Computed values

formula, system, theory, remark, result
solid In(C7H13N2)(Me)2 (C7H13N2 has SMILES CN=C(C)C=C(C)[N-]C), "molecular crystal, space group P21212, hypothetical packing copied from the Al analogue", r2SCAN+rVV10//rev-vdW-DF2, "the same calculation in rev-vdW-DF2 missed its lab check on differences between like compounds; melting and decomposition are ignored; the real compound may be bridged, and far less volatile; a very soft mode may overstate the entropy and pressure", log10(p_vap/Pa) at 25 °C -0.8; log10(p_vap/Pa) at 75 °C 1.7; log10(p_vap/Pa) at 125 °C 3.5; T_sub(P_vap = 1 Torr) 359 K
solid Au(PF3)Cl, "molecular crystal, space group Pnma, 4 formula units per primitive cell", r2SCAN-D4//rev-vdW-DF2, the same calculation in rev-vdW-DF2 missed its lab check on differences between like compounds; melting and decomposition are ignored, log10(p_vap/Pa) at 0 °C -1.9; log10(p_vap/Pa) at 25 °C -0.5; log10(p_vap/Pa) at 50 °C 0.6; log10(p_vap/Pa) at 100 °C 2.4; T_sub(P_vap = 1 Torr) 363 K